Simulation summary

Formula & Case & Theory & Remark & Adsorption energy E_ads (negative = exothermic) [eV] \\
\hline
InI3 on the bare copper (111) surface & molecular adsorption, coverage 1.14 nm⁻² & vdW-DF2 & the same calculation in r2SCAN+rVV10 missed its lab check; partly dissociated, with a bond stretched by over 18%; counts from the monomer, though the vapour can be largely dimers; at best metastable, as a reacted form is lower in r2SCAN+rVV10 & -2.33 \\